Simulation summary

gas-phase reaction TiCpCl3 → TiCpCl2 + Cl | a collision-limit estimate on ωB97M-V//PBE0-D3(BJ) (remark: not checked against measurements) | log10 of an upper bound on the high-pressure rate constant in s⁻¹ (200 °C): -19.3 | log10 of an upper bound on the high-pressure rate constant in s⁻¹ (300 °C): -13.0 | log10 of an upper bound on the high-pressure rate constant in s⁻¹ (400 °C): -8.5
gas-phase reaction Zn(acac)2(NH3) → Zn(acac)2 + NH3, acac: acetylacetonato | a collision-limit estimate on ωB97M(2)//PBE0-D3(BJ) (remark: not checked against measurements; at the collision or kT/h limit) | log10 of an upper bound on the high-pressure rate constant in s⁻¹ (300 °C): 13.1